Simulation summary

* Ni adatom on V(110): PBEsol shortest distance to an V atom at the transition state of the lowest-barrier hop 2.23 Å, height above the topmost atom of the clean surface at the saddle point of the lowest-barrier hop 1.71 Å, net atomic charge from Bader analysis at the saddle of the easiest hop -0.57 e, absolute Hirshfeld spin moment of the adatom at the saddle point of the easiest hop 0.00 μ_B
* β-Ga2O3 (C2/m) with Ta on 8.33% of the Ga sites (3.2×10²¹ cm⁻³), periodic array of neutral dopants, site beside 6 O, at the undoped r2SCAN lattice, site symmetry m, no spin-orbit coupling: HSE06 on r²SCAN geometries (remark: not checked against measurements; dopant states pin the Fermi level, so the carrier count is an estimate) lowest maj.-spin Ta d-level centroid in the CB, E − E_VBM 5.78 eV, bottom edge of the lowest Ta d level (majority spin) in the CB relative to the VBM 5.56 eV, top of the lowest tantalum d level, majority spin, in the conduction band, above the valence band edge 5.90 eV, occupation of the lowest majority-spin Ta d state in the CB 33 %, share on Ta of the lowest majority-spin Ta d level in the conduction band 74 %
* RuCl4* → RuCl3* + Cl* on Al/Ru-terminated RuAl(110): RPBE//rev-vdW-DF2 (remark: it probably has a faster way to split) forward barrier Ea,fwd, referenced to the adsorbed reactant 0.50 eV, ETS − E(gas-phase reactant) -3.55 eV
* gaseous ScOF, name: fluorooxoscandium: binary-encounter-Bethe (BEB) theory on G0W0 levels//ωB97X-D3(BJ) (remark: not checked against measurements) total ionisation cross section σ_ion for 100 eV electrons 7.24 Å², total ionisation cross section σ_ion for 200 eV electrons 6.23 Å², total ionisation cross section σ_ion for 500 eV electrons 3.92 Å², total ionisation cross section σ_ion for 1000 eV electrons 2.45 Å²
* Au, V_Au-mediated Sn_Au diffusion, path: the lowest for long-range travel: PBEsol (remark: a rival form or path lies close; this method missed its lab check) migration volume ΔVm = ∂Em/∂P 2.8 Å³, minimum ∂Em/∂ε_biax over orientations, (111) plane, tensile strain positive -27 meV/%, highest slope of migration energy vs. tensile biaxial strain in the (111) plane among hop orientations -1 meV/%, (∂Em/∂ε)_min over orientations, uniaxial stress along [100], tension positive -52 meV/%, upper limit over orientations of the slope of hopping barrier versus tensile strain, uniaxial loading along [100] 23 meV/%
* bare TiN(100), Cl atom (in C2H6ClSi; bonded to Si, and to Ti of the surface) of reacted SiMe2Cl2 (split into C2H6ClSi (on Ti) and Cl (on Ti)), coverage 0.86 per nm²: RPBE ΔSCF on r²SCAN+rVV10 geometries (remark: its lab check passed, but had no case like this; other products may be lower) EB(Cl 2p3/2) (EF = 0, calibrated to one experimental line) 199.51 eV
* amorphous In-Ga-Zn-O (In:Ga:Zn = 10:1:1), H atom (neighbours In at 1.87 Å (which has 5 O), In at 2.20 Å (5 O); nearest O at 2.52 and 2.65 Å) at interstitial H (charge -1; as H on metal; nearest metals In at 1.9 Å, In at 2.2 Å, Ga at 2.9 Å, Zn at 2.9 Å and In at 3.1 Å): r2SCAN (remark: such values missed their lab check, which had only other elements; a learned potential made the glass; usually not the lowest form at this charge) NQCC C_Q for ²H 0.030 MHz, asymmetry parameter η of the electric field gradient tensor 0.78
* gaseous SiEt(OMe)3, name: ethyltrimethoxysilane: G0W0@ωB97X-D3(BJ)//ωB97X-D3(BJ) (remark: not checked against measurements) binding energy of occupied level 15, counted from the highest, with levels of like energy grouped 20.4 eV, binding energy of occupied level 16, counted from the highest, with levels of like energy grouped 22.4 eV, binding energy of occupied level 17, counted from the highest, with levels of like energy grouped 22.8 eV, binding energy of occupied level 18, counted from the highest, with levels of like energy grouped 24.1 eV, binding energy of occupied level 19, counted from the highest, with levels of like energy grouped 30.9 eV, binding energy of occupied level 20, counted from the highest, with levels of like energy grouped 31.7 eV
* protolytic elimination of HCl from TaCl5 + CH3CH2OH to form Ta(CH3CH2O)Cl4 in the gas phase: r²SCAN-D4//ωB97X-D3(BJ) (remark: the same calculation in ωB97M-V missed its lab check on activation energies) ΔH‡ (298 K, singlet path, vs. separated reactants) -24.6 kJ mol⁻¹
* O vacancy with 2 neighboring O replaced by 2 N, near the a-HfO2/a-In2O3 interface, 0.6 angstroms inside the In2O3 (amorphous) from interface 1: HSE06 (remark: one site in one model; a lower state of another sort isn't counted; a lower structure may be missing; includes a wider rearrangement of the stack; an unsure charge correction; not checked against measurements) energy of the passivating reaction with atom exchange against N2 and O2 molecules (negative when exothermic), Fermi level mid-gap in amorphous In2O3 2.71 eV
* subsurface N_i in NbSi2(10-12) (Si termination), N areal density 1.0 nm⁻², energetically preferred site in the top 2.15 Å of the solid: r²SCAN+rVV10 on rescaled rev-vdW-DF2 geometries (remark: the same calculation in rev-vdW-DF2 missed its lab check on pure metals) E_abs(N) vs. NH3(g) − 3/2 H2(g) (exothermic if < 0) 1.07 eV, energy relative to adsorbed N 1.39 eV
* clean Mo(110) surface, Hf atom (bonded to 4 O, and to Mo of the surface) of intact adsorbed Hf(OiPr)4, surface coverage 0.65 nm⁻²: RPBE ΔSCF on r²SCAN+rVV10 geometries (remark: its lab check passed, but had no case like this; its calibration, in a metal, may not carry over; less sure for a transition metal in a compound) EB(Hf 4f7/2) (EF = 0, calibrated to one experimental line) 15.21 eV
* GaN, Li_Ga–H_i pair, charge -1, atom: Li with 1 H at 1.81 Å, 3 N at 1.92 Å and 3 Ga at 2.66 Å, part of the defect: HSE06 ΔSCF on r²SCAN geometries (remark: such values missed their lab check, which had only other elements) Li 1s binding energy minus that of lithium substituting for gallium in charge state -2 1.00 eV
* Tm-doped m-Hf0.5Zr0.5O2 (P21/c), 12.5 cat% Tm, with 3.12% compensating O vacancies, fully relaxed, single Hf14Zr14Tm4O62 SQS: r²SCAN+rVV10 Bader charge of Tm (average) 2.21 e, Bader charge of Hf (average) 2.71 e, Bader charge of Zr (average) 2.68 e, Bader charge of O (average) -1.36 e
* tetragonal P4mm BaTiO3 (001) grown on a SrO-terminated SrRuO3(001) bottom electrode and capped with an Au(001) top electrode, in short circuit, 17 cation planes thick, ending in TiO2, cubic perovskite SrRuO3 and fcc Au strained to fit the film, abrupt single-domain model, polarized away from the top interface, reached by spontaneous reversal from the opposite polarity, at the interface that the polarization points away from: r²SCAN+rVV10 (remark: not checked against measurements) N_contacts/A for O(film)–Au(electrode) 12.7 per nm², shortest O(film)–Au(electrode) distance 2.40 Å, mean interfacial bond length between film O and electrode Au 2.40 Å, N_contacts/A for Ti(film)–Au(electrode) 25.4 per nm², shortest Ti(film)–Au(electrode) distance 3.21 Å, mean interfacial bond length between film Ti and electrode Au 3.21 Å
* θ-Al2O3 (C2/m), N on O's site next to N on O's site, charge +1, spin 1/2, on the O site with 3 Al at a mean 1.79 Å and the O site with 3 Al at a mean 1.79 Å, about C2h symmetry, nucleus: Al with 5 O at 1.85 to 2.00 Å and 1 N at 2.04 Å, 2.04 Å from the atom with the most spin, mean of 2 alike: r²SCAN on HSE06 geometries (remark: this charge is never the stable one) ²⁷Al quadrupolar coupling constant 2.56 MHz, Voronoi atomic spin population ρ -0.003 electrons
* Hf_Si near the HfO2/Si(001) interface, 1.3 Å into the Si from interface 2, the lower (001) face of Si against HfO2, at a site bonded to 4 Si: HISS (remark: one site in one model; includes a wider rearrangement of the stack) E(0/-2) − EV, with EV of Si 1.38 eV
* a 5-atom Re cluster on bare monoclinic HfO2(-111), lowest form found, unreacted with the surface: rev-vdW-DF2 (remark: the same calculation in r2SCAN+rVV10 missed its lab check; rests on an intact structure that is metastable against reacting with the surface) energy released per atom when isolated adatoms aggregate into the cluster (positive if exothermic) 3.16 eV, energy required to detach a single atom from the cluster onto the bare surface as an isolated adatom 4.50 eV, fragmentation energy into adsorbed clusters of 3 and 2 atoms 5.34 eV
* HfF4(100) facet, ligand transfer F* + GaCl3 → Cl* + GaFCl2, which hands Cl to a top Hf atom (originally bonded to 6 F), A = 1.52 nm² per surface cell: transition-state theory on r²SCAN+rVV10 (remark: this method missed its lab check on barriers; a higher saddle may lie on the way; the products lie above the transition state) base-10 logarithm of the forward rate constant in s⁻¹ at 150 °C, with the adsorbed state as the initial state 6.8, base-10 logarithm of the forward rate constant in s⁻¹ at 250 °C, with the adsorbed state as the initial state 7.8, base-10 logarithm of the forward rate constant in s⁻¹ at 350 °C, with the adsorbed state as the initial state 8.5
* Ta4N5 (I4/m), Au on N's site, the lowest of the inequivalent sites, rich limits set by the pure elements or spontaneous vacancies, ignoring other compounds: optB86b-vdW on r²SCAN geometries (remark: not checked against measurements) dissolution energy of Au from bulk Au (Ta-rich) 2.88 eV, dissolution energy of Au from bulk Au (N-rich) 4.92 eV
* a-InZnO (In:Zn = 5:1), In atom (bonded to 5 O; 3.58 Å from the defect) at interstitial H (charge +1; as a hydroxyl; nearest metals Zn at 2.4 Å, In at 2.6 Å, In at 2.7 Å, In at 3.0 Å and In at 3.1 Å): r2SCAN (remark: such values missed their lab check, which had only other elements; a learned potential made the glass; the sign means little, as η is near 1) ¹¹⁵In NMR quadrupolar coupling parameter C_Q 183 MHz, asymmetry parameter η of the electric field gradient tensor 0.94
* Ag (Fm-3m), in tension along [211], other stresses relaxed: r2SCAN (remark: past the first instability in r2SCAN) lowest phonon frequency at 10% tensile strain (small-supercell wavevectors, translational modes excluded, negative if imaginary) 0.72 THz, lowest phonon frequency at 15% tensile strain (small-supercell wavevectors, translational modes excluded, negative if imaginary) -0.91 THz
* an extra Sn atom in amorphous SiOCN with 11% H, Fermi level at mid-gap: r²SCAN+rVV10 on r²SCAN geometries (remark: not checked against measurements; the glass is a bond-switching model; no lower charge was tried) charge state with the lowest formation energy 0.00 e
* amorphous In-Ga-Zn-O (In:Ga:Zn = 4:1:1), O atom (bonded to 1 In, 1 Ga and 1 Zn; 2.65 Å from the defect) at an O vacancy (charge 0; the missing O was bonded to 2 In, 1 Ga and 1 Zn; nearest metals Zn at 1.7 Å, Ga at 2.0 Å, In at 2.4 Å, In at 2.6 Å and Ga at 3.2 Å): r2SCAN (remark: such values missed their lab check; a learned potential made the glass) ¹⁷O NMR quadrupolar coupling parameter C_Q 5.67 MHz, asymmetry parameter η of the electric field gradient tensor 0.48
* reaction AlH2(dmap)* → AlH(dmap)* + H* on Al-terminated Ni2Al3(10-11), dmap: 1-dimethylamino-2-propoxide: harmonic transition-state theory on optB88-vdW//rev-vdW-DF2 (remark: the same calculation in rev-vdW-DF2 missed its lab check on barriers) log10 of the forward rate constant in s⁻¹ at 200 °C 8.2, log10 of the forward rate constant in s⁻¹ at 300 °C 9.1, log10 of the forward rate constant in s⁻¹ at 400 °C 9.8, log10 of the site-normalized backward rate constant in s⁻¹ at unit coverages, 300 °C 8.6, log₁₀ of the surface reaction probability per collision from the gas phase at 300 °C 0.0
* the aqueous equilibrium [Pt(C3H2O4)(H2O)2] ⇌ [Pt(C3H2O4)(OH)(H2O)]⁻ + H⁺, ligand, in any protonation state: malonate: ωB97M-V/SMD//B3LYP-D4 with 12 explicit outer waters (remark: this method missed its lab check; the method's mean absolute error on like measurements is 1.6 log units) negative base-10 logarithm of the acid dissociation constant at 25 °C 6.8, standard free energy of reaction (ΔG°_r, 25 °C) 38.6 kJ mol⁻¹
* [Cr(NO3)(H2O)5]2+ = [Cr(NO3)(OH)(H2O)4]+ + H+ (aqueous), ligand, in any protonation state: nitrate: PBE0-D3(BJ)/SMD//B3LYP-D4 with 12 explicit outer waters (remark: the same calculation in ωB97M-V/SMD missed its lab check; the method's mean absolute error on like measurements is 2.2 log units) negative base-10 logarithm of the acid dissociation constant at 25 °C -0.3
* protolytic elimination of H2 from SiHCl2OCH3 + CH3OH to form SiCl2(OCH3)2 in the gas phase: PBE0-D3(BJ)//ωB97X-D3(BJ) enthalpy change from reactants to products at 298 K -98.6 kJ mol⁻¹
* clean Rh(111) surface, band of the C-C stretch of CH bonded to two C and Rh (mixed with the skeletal bend at Rh bonded to two C and 9 Rh; the lower in wavenumber of 2 such; one mode per cell) at the reacting site before the step C5H5* + H* → CpH (earlier: CpH dissociates at a bond to H), A_cell = 1.0 nm²: r²SCAN+rVV10 (remark: not checked against measurements) infrared band strength per cell for out-of-plane polarisation 0.9 km/mol
* ordered Hf0.5Zr0.5O2 (Pc, No. 7), Sr_Hf–W_Hf pair, polar orthorhombic phase, Hf and Zr in alternate (001) planes, charge +1, spin 1/2, about C1 symmetry, nucleus: Sr with 8 O at 2.31 to 3.04 Å, part of the defect, 2.32 Å from the atom with the most spin: PBEsol on HSE06 geometries (remark: this charge is never the stable one) CQ(⁸⁷Sr) 27.3 MHz, Voronoi atomic spin population ρ 0.021 electrons
* (100)-oriented orthorhombic Hf0.5Zr0.5O2 on amorphous SiO2, O atom (bonded to 1 O at 1.46 Å, 2 Hf at 2.10 to 2.29 Å and 1 Zr at 2.21 Å; 2.5 Å from the defect's centre; 2.1 Å into the orthorhombic Hf0.5Zr0.5O2 from the interface) at an O vacancy with added 2 F (charge +2; 0.3 Å into the orthorhombic Hf0.5Zr0.5O2 from the interface) in a stack: r²SCAN ΔSCF on HSE06 geometries (remark: atoms' shifts narrowly missed their lab check; one small model of the interface; the alloy is an ordered stand-in; the defect has rebonded away from its first site; a final state kept from drawing electrons into an empty level) O 1s CLS referenced to the mean line inside the orthorhombic Hf0.5Zr0.5O2 without the defect 3.30 eV
* Al7BN8 (Cm, No. 8), point defect Gd_Al, ordered compound, not a random alloy, Wyckoff site 4b, 4 × N at d_avg = 1.90 Å: HSE06 (remark: a further charge may be stable) maximum stable charge state, q_max 2 e